Computed values

cassiterite (SnO2), Mn_Sn, charge -1, spin 2, approx. C2h; r2SCAN on HSE06 geometries; spin population summed over all Mn atoms: 3.76 electrons; spin population summed over all O atoms: 0.20 electrons; spin population summed over all Sn atoms: 0.04 electrons